Ga3C [R-3m] by DFT-PBEsol => bulk modulus 85 GPa
Ag2PbGeCl6 [R3] by DFT-PBEsol => bulk modulus 23 GPa
ReRhCoSi [F-43m] by DFT-HSE06 => bulk modulus 233 GPa
Rb3InH6 [Fm-3m] by DFT-PBEsol => bulk modulus 20 GPa
Rb2CdHgSb2 [P-6m2] by DFT-PBEsol => bulk modulus 23 GPa
CaInAlCl2F4 [C2] by DFT-PBEsol => bulk modulus 23 GPa
CdHg4Zn3Te8 [P3m1] by DFT-PBEsol => bulk modulus 44 GPa
Ba2Mn2FeCoP4 [C222] by DFT-HSE06 => bulk modulus 90 GPa